First-principles data

At the rev-vdW-DF2 level, HCOOH* dissociation to COOH* + H* on F/Mo(110) with 7.1 F atoms/nm² (periodic surface cell of 1.12 square nanometres) (remark: this method missed its lab check on clean surfaces' barriers; the barrier may be too high, as the path starts above the reactants' lowest state; the layer rearranges into a higher form than its reference, and a lower one may exist) shows a reverse activation barrier from the separately adsorbed products of 0.71 eV and an energy of the transition state less that on the clean surface, both relative to the gas of 0.43 eV.
At the r2SCAN+rVV10//rev-vdW-DF2 level, the reaction H2* → 2 H* on Ru(0001) precovered with 2.5 chd per nm² (1.59 nm² cell, chd: 1,3-cyclohexadiene) (remark: the same calculation in rev-vdW-DF2 missed its lab check on clean surfaces' barriers) shows a reverse activation barrier from the separately adsorbed products of 0.77 eV and an energy of the transition state relative to the gas-phase reactant of -0.42 eV.
At the optB88-vdW//rev-vdW-DF2 level, H₂O* → OH* + H* on O-precovered, Si-terminated tetragonal MoSi₂(112) (14.5 O/nm²) (periodic surface cell of 1.24 square nanometres) (remark: the same calculation in rev-vdW-DF2 missed its lab check on clean surfaces' barriers; the surface itself rearranges; the layer rearranges into a lower form than its reference; the layer has a lower arrangement that the search missed; the barrier may be too high, as the path starts above the reactants' lowest state; the layer rearranges into a higher form than its reference, and a lower one may exist; may include a further rebuilding of the surface) shows a reverse activation barrier from the separately adsorbed products of 2.03 eV.
According to RPBE//rev-vdW-DF2, the reaction HCO* → CH* + O* on Rh(111) precovered with 4.0 CHC per nm² (1.01 nm² cell) (remark: the surface itself rearranges; counts from the reactant's rearranged layer) has a reverse activation barrier from the separately adsorbed products of 1.91 eV and an energy of the transition state less that on the clean surface, both relative to the gas of 0.48 eV.